How well do first-principles methods describe LiFePO4 (Pnma)?

### Formation energy
| source | value | notes |
|---|---|---|
| lab | -1616 kJ/mol, or -2.393 eV/atom | formation enthalpy, triphylite, 298 K |
| GGA-PBEsol | -1.972 eV/atom | calculated |
| r²SCAN | -2.219 eV/atom | calculated |
| r2SCAN+rVV10 | -2.254 eV/atom | calculated |
| r2SCAN+D4 | -2.261 eV/atom | calculated |
| vdW-DF2 | -2.126 eV/atom | calculated |
| vdW-DF3-opt2 | -2.065 eV/atom | calculated |
| optB88-vdW | -2.115 eV/atom | calculated |
| B3LYP | -2.327 eV/atom | calculated |
| GGA-PBE | -1.932 eV/atom | calculated |
| r2SCANh | -2.322 eV/atom | calculated |
| LDA | -2.149 eV/atom | calculated |
| HSE | -2.272 eV/atom | calculated |
| RPBE | -1.806 eV/atom | calculated |
| PBE0 | -2.28 eV/atom | calculated |